Computed values

1. Fe2Pt3Pd7 (space group C2/m), +1.8% shear strain between [010] and [100]: DFT (LDA) density of states within about 0.4 eV of the Fermi energy 1.131 states/eV per atom, spin polarization ratio near the Fermi energy -23.42 %, largest local magnetic moment (spin contribution) 3.135 μB
2. intermetallic CrPt12Zn3 (space group P4/mmm), under biaxial strain of -0.5% in the (001) plane: DFT-PBEsol density of states within about 0.4 eV of the Fermi energy 0.806 states/eV per atom, spin polarization ratio near the Fermi energy 16.46 %, largest local magnetic moment (spin contribution) 2.168 μB, energy difference ΔE with respect to the unstrained lattice 0.659 meV/atom, average in-plane normal stress (+ tensile, − compressive) -1.569 GPa
3. HfZrTi2V2Ru2 (space group P-4m2): DFT-HSE06 density of states within about 0.4 eV of the Fermi energy 0.406 states/eV per atom, largest local magnetic moment (spin contribution) 2.536 μB
4. HfTaTeSSe2 (space group Pm), -1.2% biaxial strain in the (001) plane: r2SCAN+rVV10+SOC density of states within about 0.4 eV of the Fermi energy 0.419 states/eV per atom